DFT results

We ran HSE06 on a neutral Al vacancy in Pd3Al (space group I4/mcm) (32-atom cell) and found that its D(E) averaged from about 0.4 eV below to about 0.4 eV above EF is 0.394 states/eV per atom.
We ran PBEsol on La substituting for Ba in Ba2Pt3ZnSi4 (space group C222) (1 in 6) and found that its D(E) averaged from about 0.4 eV below to about 0.4 eV above EF is 0.451 states/eV per atom.
We ran r2SCAN on Co substituting for Ir in CaIrP (space group P213) (1 in 8) and found that its D(E) averaged from about 0.4 eV below to about 0.4 eV above EF is 0.252 states/eV per atom.
We ran r2SCAN on a Zn dopant on an Al site (Zn_Al) in tetragonal Al4Pt4Sr3 (space group I-42m) (1 of 12 replaced) and found that its D(E) averaged from about 0.4 eV below to about 0.4 eV above EF is 0.421 states/eV per atom.